Calculations on Hf2 S1 Se5 Zr1 (space group Cm, monoclinic) (-2% isotropic strain within the (001) plane) with HSE06+D3 yield a calculated Eg^dir of 1.940 eV, an E(ε) − E(0) of 9.587 meV/atom and an average in-plane stress (tensile positive) of -3.062 GPa.
Calculations on Ag1 Ga2 Na1 Te4 (space group I4̄, tetragonal) with PBEsol (remark: doubtful: the cell and its end members may not have kept one structure) yield an enthalpy of mixing ΔH_mix from the I4̄2d end members AgGaTe₂ and NaGaTe₂ of 27.72 meV/atom.
With BEEF-vdW, we obtain for Ir5Pt3 (space group P4/mmm) a near-Fermi-level density of states (DOS, window half-width ≈ 0.2 eV) of 1.402 states/eV per atom.
Calculations on In1 Sb1 Sn1 (space group P6₃mc, hexagonal) with mBEEF yield a formation energy from the elements of 0.0 eV atom⁻¹.
With PBEsol, we obtain for LuB6 (space group Pm-3m) a lowest ω_opt(Γ) (< 0 if imaginary) of 37.09 cm^-1.
With PBEsol, we obtain for RbKN2F (space group C2/m) a near-Fermi-level density of states (DOS, window half-width ≈ 0.4 eV) of 0.394 states/eV per atom, an arithmetic mean of the Voigt and Reuss shear moduli of 12.50 GPa, a Hill Young's modulus EH of 32.05 GPa, a maximum zone-centre vibrational frequency of the computational cell of 1902 cm^-1, an enthalpy of mixing ΔH_mix from the C2/m end members K₂N₂F and Rb₂N₂F of 4.762 meV/atom and a Poisson's ratio νH in the Hill approximation of 0.282.
Calculations on ordered Mg₀.₂₅Cd₀.₇₅Te₀.₇₅Se₀.₂₅ (space group Pm, monoclinic) with r2SCAN (remark: doubtful) yield a mean high-frequency relative permittivity of 6.440 and a directionally averaged long-wavelength refractive index of 2.538.
Calculations on Nb1 Rh1 Sb1 (space group F4̄3m, cubic) with MS2 yield a near-Fermi-level density of states (DOS, window half-width ≈ 0.2 eV) of 1.395 states/eV per atom and a mean Fermi velocity ⟨vF⟩ of 2.119 10⁵ m/s.